Calculated properties

## L10 NiPt (P4/mmm), (110) surface, 5.7 Å film
GGA-PBEsol results
total magnetic moment per atom: 0.51 Bohr magnetons per atom